Calculated properties

| Formula | Symmetry | System | Method | Result |
|---|---|---|---|---|
| black ZnP$_2$ | - | Cd$_{Zn}$ (site 1 of 2), 1 out of 8 | r2SCAN meta-GGA | lattice constant a 8.879 Å; lattice constant b 7.347 Å; lattice constant c 7.578 Å; mean distance from the doped site to its 4 nearest neighbours 2.478 Å; change in volume per atom 2.493 % |
| RbLiAg$_2$Br$_4$ | I222 | Cd$_{Ag}$, 1 out of 8 | r2SCAN meta-GGA | lattice constant a 7.259 Å; lattice constant b 7.645 Å; lattice constant c 8.543 Å; mean distance from the doped site to its 2 nearest neighbours 2.821 Å; change in volume per atom -0.432 % |
| Ca$_3$Ag$_2$Zn$_7$ | C2/m | - | r2SCAN meta-GGA | lattice constant a 9.465 Å; lattice constant b 5.464 Å; lattice constant c 9.343 Å |
| B$_3$P$_2$Sb | Imm2 | - | r2SCAN meta-GGA | lattice constant a 3.362 Å; lattice constant b 10.10 Å; lattice constant c 4.782 Å |
| AgIn$_8$ | I4/mmm | - | r2SCAN meta-GGA | lattice constant a 9.917 Å; lattice constant c 4.557 Å; density 7.606 g/cm³; mean distance to the nearest neighbour 3.200 Å; shortest distance between two atoms 3.169 Å |
| ReCl2Br2 | Immm | - | r²SCAN+D3(BJ) | lattice constant a 6.687 Å; lattice constant b 7.992 Å; lattice constant c 9.319 Å |
| hexagonal GaTe | P6$_3$/mmc | Sc$_{Te}$, 1 out of 16 | r²SCAN+D3(BJ) | lattice constant a 4.039 Å; lattice constant c 16.46 Å; mean distance from the doped site to its 3 nearest neighbours 2.828 Å; change in volume per atom -4.635 % |
| Rh$_2$B | - | (001)-oriented film, thickness: approx. 8 Å | GGA-PBEsol | lattice constant a 4.545 Å; lattice constant b 4.933 Å; mean distance to the nearest neighbour 2.055 Å; height between the outermost atoms 6.191 Å |
| CdSiAs$_2$ | P$\bar{4}$m2 | In$_{Si}$, 1 out of 8 | r2SCAN meta-GGA | lattice constant a 3.979 Å; lattice constant c 6.186 Å; mean distance from the doped site to its 4 nearest neighbours 2.648 Å; change in volume per atom 1.932 % |
| PtNi2CuRu4 | P4mm | - | GGA-PBEsol | lattice constant a 2.623 Å; lattice constant c 14.70 Å; density 12.81 g/cm³; mean distance to the nearest neighbour 2.570 Å; mean distance from Ni to its 12 nearest neighbours 2.573 Å |
| La$_2$NiCuGe$_2$ | P$\bar{6}$m2 | - | r2SCAN meta-GGA | lattice constant a 4.197 Å; lattice constant c 8.540 Å; density 6.952 g/cm³; mean distance to the nearest neighbour 2.676 Å; shortest distance between two atoms 2.423 Å |
| ScAgV$_2$O$_7$ | C2 | - | HSE06 hybrid DFT | lattice constant a 7.315 Å; lattice constant b 8.640 Å; lattice constant c 4.933 Å |